Computed values

crystal  space group  system  method  remark  result
wurtzite GaN  P63mc  In on Ga's site next to a vacancy of N, net spin 0 μB at charge +1 and 1 μB at charge 0  DD-r2SCAN + one-dimensional multiphonon theory with HSE06 coupling  the carrier changes its orbital on the way; from an extrapolated curve; other routes probably dominate; such values missed their lab check badly, and real capture can be far faster  direct NMP electron capture cross section, 300 K, charge state +1 8.1e-16 cm²
monoclinic hafnium oxide  -  Ti substituting for Hf, net magnetization 1 μB (q = -1), 2 μB (q = -2)  HISS + one-dimensional multiphonon theory with HSE06 coupling  such values missed their lab check badly, and real capture can be far faster  direct NMP electron capture cross section, 300 K, charge state -1 7.2e-17 cm²
4H-silicon carbide  -  Ag in an interstitial position, net spin moment: 1 μB for charge 0, 0 μB for charge -1, metastable defect configuration for charge 0  HSE06 + one-dimensional multiphonon theory  one charge is never the lowest (negative U); such values missed their lab check badly, and real capture can be far faster  direct NMP electron capture cross section, 300 K, charge state 0 9.7e-17 cm²; direct NMP electron capture cross section, 150 K, charge state 0 9.4e-17 cm²; direct NMP electron capture cross section, 450 K, charge state 0 1.4e-16 cm²; electron trapping coefficient at 300 K via direct multiphonon emission, trap charge state 0 prior to capture 1.9e-09 cm³/s; activation energy of the electron capture cross-section near 300 K, charge state 0 0.01 eV
IGZO (InGaZnO4)  P2/m, #10  vacant In site next to a vacant O site, ordered-cation model, In site coordinated by 6 O at 2.19 Å on average and O site by 3 In and 1 Zn at 2.12 Å on average, total magnetization 1 μB (q = +2) and 2 μB (q = +1), q = +2 in a metastable geometry  DD-r2SCAN + one-dimensional multiphonon theory with HSE06 coupling  may be a broken-symmetry spin state; one charge is never the lowest (negative U); from an extrapolated curve; such values missed their lab check badly, and real capture can be far faster  direct non-radiative multiphonon capture cross-section for holes at 300 K, defect initially in charge state +1 7.7e-19 cm²
diamond cubic silicon  -  W in an interstitial position, net magnetization 1 μB (q = +1), 0 μB (q = 0)  DD-r2SCAN + one-dimensional multiphonon theory with HSE06 coupling  from an extrapolated curve; other routes probably dominate; such values missed their lab check badly, and real capture can be far faster  direct non-radiative multiphonon capture cross-section for holes at 300 K, defect initially in charge state 0 4.3e-17 cm²
monoclinic zirconia  -  Ge substituting for Zr, net magnetization 1 μB (q = -1), 0 μB (q = -2)  HSE06 + one-dimensional multiphonon theory  one charge is never the lowest (negative U); such values missed their lab check badly, and real capture can be far faster  direct NMP electron capture cross section, 300 K, charge state -1 2.3e-17 cm²; direct NMP electron capture cross section, 150 K, charge state -1 4.4e-18 cm²; direct NMP electron capture cross section, 450 K, charge state -1 6.3e-17 cm²; electron trapping coefficient at 300 K via direct multiphonon emission, trap charge state -1 prior to capture 1.6e-10 cm³/s; activation energy of the electron capture cross-section near 300 K, charge state -1 0.06 eV
α-Al2O3  R-3c  vacancy of O, net spin 1 μB at charge -1 and 0 μB at charge -2  DD-r2SCAN + one-dimensional multiphonon theory with HSE06 coupling  one charge is never the lowest (negative U); a lower electronic state was found; such values missed their lab check badly, and real capture can be far faster  direct NMP electron capture cross section, 300 K, charge state -1 6.1e-19 cm²
β-gallium oxide  C2/m, #12  N substituting for O, O site, CN = 4 (Ga), d_avg = 2.01 Å, M = 1 μB (q = 0), 0 μB (q = -1), metastable at q = 0  HSE06 + one-dimensional multiphonon theory  such values missed their lab check badly, and real capture can be far faster  direct NMP electron capture cross section, 300 K, charge state 0 1.9e-17 cm²; direct NMP electron capture cross section, 150 K, charge state 0 7.5e-18 cm²; direct NMP electron capture cross section, 450 K, charge state 0 3.9e-17 cm²; electron trapping coefficient at 300 K via direct multiphonon emission, trap charge state 0 prior to capture 4.3e-10 cm³/s; activation energy of the electron capture cross-section near 300 K, charge state 0 0.05 eV